According to PET-OMAD-S (machine-learned potential), barium strontium sulfide (BaSr₃S₄) (Pm-3m) has a transverse acoustic velocity v_T in polycrystalline form of 2.756 km s⁻¹ and a Θ_D (elastic) of 299.6 K.